Simulation summary

crystal  system  functional  remark  band position (harmonic approximation) [1/cm]
clean Rh(111)  band of the symmetric C-H stretch of CH3 bonded to Al and Rh (one mode per cell) at the reacting site after the step AlMe3 → AlMe2* + Me*, computational cell 1.0 nm² in area  DFT (PBEsol)  such values missed their lab check in r2SCAN+rVV10; the product may have lower forms  2845